{"compound": "Ba1 Ni2 P2", "space_group": "#139", "system": "at 1.5 gigapascals", "method": "r2SCAN+SOC", "density of states within about 0.2 eV of the Fermi level [states/eV per atom]": 0.674}
{"compound": "TaTi3", "space_group": "I4/mmm", "method": "DFT-LDA", "density of states within about 0.2 eV of the Fermi level [states/eV per atom]": 1.571, "mean Fermi velocity [10⁵ m/s]": 2.615}
{"compound": "Ba6 S8 Sn1", "space_group": "#225", "method": "DFT (PBEsol)", "elastic constant C44 [GPa]": 16.83, "Poisson's ratio (Hill average)": 0.276, "longitudinal speed of sound in a polycrystal [km/s]": 4.233, "transverse speed of sound in a polycrystal [km/s]": 2.353, "elastic Debye temperature [K]": 244.8}
{"compound": "Rh3 Sn1", "space_group": "#194", "method": "r2SCAN meta-GGA", "density of states within about 0.2 eV of the Fermi level [states/eV per atom]": 0.795}
{"compound": "gray As", "system": "-3% strain applied along the [11-20] axis", "method": "DFT-LDA", "density of states within about 0.2 eV of the Fermi level [states/eV per atom]": 0.084, "energy relative to the unstrained cell [meV/atom]": 6.535, "uniaxial stress, positive in tension [GPa]": -3.148}
{"compound": "Bi1 La1 O6 Sc2", "space_group": "#146", "method": "r2SCAN meta-GGA", "mean electron effective mass [electron masses]": 0.68}
{"compound": "Ag1 Ga2 La1 Zn1", "space_group": "#119", "method": "PET-OMat-S (machine-learned potential)", "bulk modulus [GPa]": 70}
{"compound": "Ag1 Rh1 Sr2", "space_group": "#123", "method": "HISS", "remark": "doubtful", "density of states within about 0.2 eV of the Fermi level [states/eV per atom]": 0.186}
{"compound": "Pb1 S4 Sr3", "space_group": "#47", "method": "DFT (PBEsol)", "remark": "without LO-TO splitting", "highest zone-center phonon frequency [cm⁻¹]": 238}
{"compound": "Au1 B1 Ge1 O4", "space_group": "#82", "method": "HLE17", "remark": "doubtful", "hole mass (harmonic mean over directions) [m_e]": 3.485}
{"compound": "Bi1 F6 Ga1", "space_group": "#148", "system": "biaxially strained by -1% in the (11-20) plane", "method": "PBE0+SOC", "lowest optical phonon at the zone centre (negative if imaginary) [cm⁻¹]": 83.33}
{"compound": "MgY2HfO6", "space_group": "R-3", "system": "on the lattice of MgLa2HfO6", "method": "HSEsol", "computed band gap [eV]": 5.73}
{"compound": "Cd1 Pb1 S1 Se1", "space_group": "#156", "method": "PET-OMAD-S (machine-learned potential)", "bulk modulus [GPa]": 45}
{"compound": "Y5SbP4", "space_group": "Immm", "system": "+6.75% shear strain between [010] and [001]", "method": "rev-vdW-DF2", "computed band gap [eV]": 0.00}
{"compound": "Sc3SeTe2", "space_group": "Immm", "method": "r2SCAN meta-GGA", "formation energy [eV per atom]": -1.46}
{"compound": "Cd3HgTe4", "space_group": "P3m1", "method": "DFT (PBEsol)", "remark": "without LO-TO splitting", "highest zone-center phonon frequency [cm⁻¹]": 155}